{"compound": "tetragonal Ag8Ni", "space_group": "I4/mmm", "system": "-1.5% (001) biaxial strain", "method": "HSE12", "density of states N(E) averaged over approximately EF ± 0.2 eV [states/eV per atom]": 0.236, "E_strained − E_unstrained [meV/atom]": 1.601, "mean biaxial stress (tension positive) [GPa]": -0.551}
{"compound": "tetragonal HgSnBi2", "space_group": "P42/mmc", "method": "PET-OMat-S (machine-learned potential)", "remark": "doubtful: it relaxed to a cell whose proportions differ from the given one's by over 8%", "Hill shear modulus [GPa]": 5.14, "Hill-averaged Young's modulus [GPa]": 14.86, "maximum zone-centre vibrational frequency of the computational cell [cm⁻¹]": 81.57, "energy difference ΔE with respect to the Fm-3m ordered configuration [meV/atom]": 15.02, "νH": 0.446, "polycrystalline longitudinal sound velocity [km s⁻¹]": 2.248}
{"compound": "monoclinic Hf4Co3Au", "space_group": "Pm", "method": "DFT-r2SCAN", "density of states N(E) averaged over approximately EF ± 0.2 eV [states/eV per atom]": 0.694}
{"compound": "tetragonal V5Te4", "space_group": "I4/m", "system": "+0.75% [001]/[110] shear strain", "method": "DFT-r2SCAN", "remark": "doubtful: the cells may be in different spin or electronic states, so their differences needn't come from the stated change", "density of states N(E) averaged over approximately EF ± 0.2 eV [states/eV per atom]": 0.411, "spin polarisation near the Fermi level [%]": -18.12, "largest on-site spin moment [μ_B]": 1.676}
{"compound": "tetragonal Ca2HfNbSe6", "space_group": "P4/mmm", "method": "MACE-MPA-0 (machine-learned potential)", "ΔHf [eV per atom]": -1.1}
{"compound": "YSc2InC", "space_group": "P4/mmm", "method": "mBEEF", "mean atomic volume [Å³/atom]": 21}
{"compound": "monoclinic La2ScInO6", "space_group": "P21/c", "method": "DFT-r2SCAN", "me* [m₀]": 0.62}
{"compound": "orthorhombic BaAg2ZnSn", "space_group": "Imm2", "method": "DFT-PBEsol", "mean atomic volume [Å³/atom]": 24}